Calculated properties

* baddeleyite-type HfO2, Ta_Hf–Ca_Hf center, charge -2, spin 1/2, about C1 symmetry, nucleus: Ca with 7 O at 2.21 to 2.42 Å, part of the defect, 3.28 Å from the atom with the most spin: DD-PBE0 on HSE06 geometries (remark: the isotropic part lacks core polarization) isotropic ⁴³Ca hyperfine coupling a -0.36 MHz, anisotropic ⁴³Ca hyperfine constant b (A∥ = a + 2b) -0.14 MHz
* AlN, Hf_Al–Ca_Al center, charge -1, spin 1/2, about C1 symmetry, nucleus: Ca with 4 N at 2.19 to 2.24 Å, part of the defect, 3.11 Å from the atom with the most spin: HSE06 (remark: the isotropic part lacks core polarization) isotropic ⁴³Ca hyperfine coupling a -0.61 MHz, anisotropic ⁴³Ca hyperfine constant b (A∥ = a + 2b) -0.94 MHz